r2SCAN meta-GGA predicts that YAgGe (P-62m) has an avg. Bader vol. (Y) of 16.0 Å³, an avg. Bader vol. (Ag) of 21.4 Å³ and an avg. Bader vol. (Ge) of 24.6 Å³.
r2SCAN meta-GGA predicts that Y5Rh6In (Immm) has a heat of formation of -0.84 eV per atom.
r2SCAN meta-GGA gives NbFe4Zn (F-43m) (remark: metallic, and in good metals electrons carry most of the heat) a B/G ratio of 1.78, a speed of longitudinal sound waves of 5.87 km s⁻¹, a transverse sound velocity of 3.33 km s⁻¹, a mean acoustic wave velocity of 3.70 km s⁻¹, a Debye temperature θ_D of 470 K and an amorphous limit of the lattice thermal conductivity of 1.3 W/mK.
r2SCAN meta-GGA gives Ho6Ni2Ga (Immm) a real relative permittivity (n² − k²) at 633 nm of -3.9 and an ε_2 at 633 nm of 21.
r2SCAN+rVV10 predicts that RbBiZnTe3 (P21/m) has a Zn–Te nearest-neighbor distance of 2.64 Å, a Bi–Te nearest-neighbor distance of 2.98 Å and a Rb–Te nearest-neighbor distance of 3.67 Å.
r2SCAN+rVV10 gives RbKGeSeS2 (C2/m) a Ge–S nearest-neighbor distance of 2.16 Å, a Ge–Se nearest-neighbor distance of 2.29 Å, a K–S nearest-neighbor distance of 3.12 Å and a Rb–S nearest-neighbor distance of 3.34 Å.
r2SCAN meta-GGA predicts that SrMg4Ga2 (Cmmm) has a C11 of 79.6 GPa, a C12 of 31.1 GPa, a C13 of 16.8 GPa, a C22 of 65.1 GPa, a C23 of 31.8 GPa and a C33 of 78.9 GPa.
r2SCAN meta-GGA predicts that ZrCoNi4 (F-43m) has a σ_abs/V for a small spherical nanoparticle in water at λ = 400–700 nm of 16 μm²/μm³ and a σ_abs/V for a small spherical nanoparticle in water at λ = 700–1350 nm of 3.4 μm²/μm³.